Computed values

[rVV10] PoBiBr [P3m1], freestanding sheet, 2L: effective mass of electrons = 0.20 m0
[PBEsol] monoclinic AlNbO4 [C2/m] (remark: doubtful): effective mass of electrons = 1.29 m0
[r²SCAN] AgBC4P4 [P-43m]: effective mass of electrons = 1.81 m0
[PBEsol] Sb2Se3, freestanding sheet: effective mass of electrons = 0.12 m0
[r²SCAN] Rb2PdSSe [Cmc2_1]: effective mass of electrons = 0.75 m0
[PBEsol] BaAgBiTe3 [P2_1/m]: effective mass of electrons = 0.21 m0
[PBEsol] Pt3NiO8 [R-3m], freestanding sheet, thickness 1 layer: effective mass of electrons = 3.36 m0
[MS0] MgTl2Cl4 [C2/m]: effective mass of electrons = 0.98 m0
[TASK] Hf2SSe3 [P21/m] (remark: doubtful): effective mass of electrons = 0.56 m0
[PBEsol] Rb4O8ICl3 [Imm2]: effective mass of electrons = 0.84 m0
[TM] NbOBr2 [P-1]: effective mass of electrons = 0.84 m0
[LDA] SrPb2Te3 [Immm]: effective mass of electrons = 0.15 m0
[r²SCAN+D3(BJ)] In2SeS [Imm2]: effective mass of electrons = 0.15 m0
[r²SCAN] Au3Al3Se5S [Cm] (remark: doubtful): effective mass of electrons = 0.32 m0
[SOGGA] CdZn4S5 [Imm2]: effective mass of electrons = 0.15 m0
[LDA] BaNb2O6 [C2/m]: effective mass of electrons = 1.03 m0
[rVV10] SbSeO [C2]: effective mass of electrons = 0.41 m0
[LDA] Mg2Cd4S4TeSe [Cm]: effective mass of electrons = 0.13 m0
[HSE06+D3] Hf3S5Se [Cm] (remark: doubtful): effective mass of electrons = 0.57 m0
[PBEsol] Cu3AgHg2Si2S8 [P1]: effective mass of electrons = 0.14 m0
[HSE12] Hf3S5Te [P31m]: effective mass of electrons = 0.56 m0
[r²SCAN] Li8Te3S [Pm-3m]: effective mass of electrons = 0.34 m0
[SCAN] Li3TaO4 [I-43m]: effective mass of electrons = 1.35 m0
[HSEsol] MgHgZn2S4 [R3m]: effective mass of electrons = 0.18 m0
[r²SCAN] Cu2Ga4S6IBr [P1]: effective mass of electrons = 0.24 m0
[HSE06] Cd3SnAt8 [Pm]: effective mass of electrons = 0.23 m0
[HSE06] Hg3Zn2Te5 [C2]: effective mass of electrons = 0.05 m0
[TASK] Rb4SSe [R-3m]: effective mass of electrons = 0.41 m0
[rev-vdW-DF2] Mg2Al2S3Te2 [P-3m1]: effective mass of electrons = 0.34 m0
[r²SCAN+SOC] BaCuBiSe3 [P2_1/m]: effective mass of electrons = 0.34 m0
[M06-SX] Cu3InTiSe4 [P-43m]: effective mass of electrons = 1.36 m0
[r²SCAN] Li4SnSiS6 [P1]: effective mass of electrons = 0.64 m0